With transition-state theory on optB88-vdW//r²SCAN+rVV10 (no better than guessing on published processes), we obtain for the initial uptake of tetrakis(dimethylamido)titanium after the inhibitor aniline (100 Pa; a full layer wherever it stays) on bare Ru(0001) surface versus an amorphous Si3N4 surface with 4.3 NH2 per nm² and 4.3 NH per nm² (at 10 Pa precursor) (remark: r2SCAN+rVV10 missed its lab check on sticking probabilities; first steps on ideal surfaces, not a film's selectivity; one patch of a glass that a learned potential made; the slab has a lower form; this approach missed its lab check on selectivity; uptake on Ru(0001) may be too high) a log10 of the uptake rate on Ru(0001) over that on Si3N4 (150 °C) of -3.3, a log10 of the uptake rate on Ru(0001) over that on Si3N4 (250 °C) of -3.2 and a log10 of the uptake rate on Ru(0001) over that on Si3N4 (350 °C) of -3.1.